Calculated properties

[HSE06] Ti on S's site in free-standing monolayer 1T-SnS2 (remark: the same atoms are lower as another defect; such sites, shapes and spins missed their lab check): net spin moment (charge +2) = 0.0 μB, distance from the Ti atom to its nearest neighbour, S (charge +2) = 2.26 Å, Bader charge of the Ti atom (charge +2) = 1.65 e, net spin moment (charge +1) = 1 μB, distance from the Ti atom to its nearest neighbour, S (charge +1) = 2.38 Å, Bader charge of the Ti atom (charge +1) = 1.54 e
[HSE06] oxygen-vacancy–hydrogen complex near the amorphous SiO2/amorphous InGaZnO4 interface (model no. 2), distance from interface 1 into the amorphous SiO2: 0.4 Å (remark: one site in one model; the passivant doesn't stay bonded at the defect; its depth differs with its charge): net spin moment (charge state +3) = 0.00 μB, length of the H atom's shortest bond, to O (charge state +3) = 0.978 Å, intrinsic atomic orbital (IAO) charge of the H atom (charge state +3) = 0.37 e
[HSE06] regular O atom (as a self-trapping site) near the interface of amorphous HfO2 on amorphous In3GaZn2O8, interface 2, depth 6.2 Å into a-HfO2, 2 hafnium neighbors (remark: one site in one model): net spin moment (charge state +2) = 0.00 μB
[HSE06+D3(BJ)] Cl on S's site with added H near the interface of amorphous HfO2 on monolayer MoS2, 1.3 Å into the monolayer MoS2 from interface 1 (remark: one site in one model): net spin moment (charge state +1) = 1 μB, largest Hirshfeld spin of one atom, on Mo (charge state +1) = 0.70 μB
[HSE06] N on Se's site in free-standing monolayer WSe2 (2H) under 2% biaxial compression (remark: such sites, shapes and spins missed their lab check): net spin moment (charge -1) = 0.0 μB, distance from the N atom to its nearest neighbour, W (charge -1) = 1.99 Å, Bader charge of the N atom (charge -1) = -1.33 e
[HSE06] Si(001)/Si4O5N2 interface, Si dangling bond (backed by three Si, a model of the Pb1 centre) with added SH near the interface, 1.1 angstroms inside the silicon from interface 2 (remark: one site in one model): net spin moment (charge state +1) = 1 μB, largest Hirshfeld spin of one atom, on S (charge state +1) = 0.24 μB
[HSE06] Ni adatom on a freestanding 1T-phase ZrS2 monolayer (remark: such sites, shapes and spins missed their lab check): net spin moment (charge -1) = 1 μB, distance from the Ni atom to its nearest neighbour, S (charge -1) = 2.17 Å, height of the Ni atom above the sheet's outer atomic plane (charge -1) = 0.30 Å, Bader charge of the Ni atom (charge -1) = 0.15 e, net spin moment (charge -2) = 0.0 μB, distance from the Ni atom to its nearest neighbour, S (charge -2) = 2.17 Å
[HSE06] free-standing 2H-MoSe2 monolayer with Si at the Mo site (remark: the spin is unsure; such sites, shapes and spins missed their lab check): net spin moment (charge 0) = 2 μB